Simulation summary

Crystal; Space group; System; Method; Remark; Top optical phonon [cm⁻¹]
monoclinic WMoSe4; Cm; at p = 2 GPa; GFN1-xTB (tight binding); "doubtful: it relaxed to a cell whose proportions differ from the given one's by over 8%; without LO-TO splitting"; 309